Calculated properties

Within PBEsol, Al2Ga2N5Sc (space group I-4m2) (+1% biaxial strain in the (001) plane, other dimensions held) is found to have a calculated band gap E_g of 2.5 eV. Fe2NiZr3 (space group I4/mmm) was studied in PBEsol, where its calculated band gap E_g equals 0.0 eV. C8H7ClO2Ru (space group P-1) (+3% biaxial strain in the (001) plane, other dimensions held) was studied in r2SCAN, where its calculated band gap E_g equals 3.0 eV. Within LDA, Co2MoSi3Ti3 (space group Amm2) (+2% biaxial strain in the (001) plane) is found to have a calculated band gap E_g of 0.0 eV. SbInO3 (space group Pnma) was studied in sX-LDA, where its calculated band gap E_g equals 2.6 eV. tetrabromomethane (space group Cmc2_1) was studied in MS2, where its calculated band gap E_g equals 3.7 eV. CdHgTe4Zn2 (space group Pm) (+2.4% biaxial strain in the (001) plane, other dimensions held) was studied in r²SCANh, where its calculated band gap E_g equals 1.1 eV. Within WC, AuFe4Ti5 (space group P4/mmm) is found to have a calculated band gap E_g of 0.0 eV. Within HSE06, AgK2S6Yb3 (space group C2/m) (remark: doubtful: a missing or small moment may come from starting with too little spin, or none) is found to have a calculated band gap E_g of 0.0 eV. Within PBEsol, Y8FeSb3Te4 (space group R-3m) is found to have a calculated band gap E_g of 0.0 eV. zincblende cadmium(II) sulfide (space group F-43m) (+0.75% shear strain between [110] and [001]) was studied in DD-RSH-CAM, where its calculated band gap E_g equals 2.6 eV. Experimentally, unstrained CdS (β, zincblende, F-43m) has a band gap of 2.5 eV. Within rev-vdW-DF2, C4H11NO2S (space group Pmn2_1) is found to have a calculated band gap E_g of 6.1 eV. Within r²SCAN+rVV10, Br4K2Pb (space group C2/m) is found to have a calculated band gap E_g of 3.3 eV. Within GAM, AlMo5Nb4 (space group P4/mmm) is found to have a calculated band gap E_g of 0.0 eV. Ge4SSeTe2 (space group Cmmm) was studied in r2SCAN, where its calculated band gap E_g equals 0.0 eV. Within HSE06, AlBa2Zn (space group Imm2) (-2.25% biaxial strain in the (100) plane, other dimensions held) is found to have a calculated band gap E_g of 0.0 eV.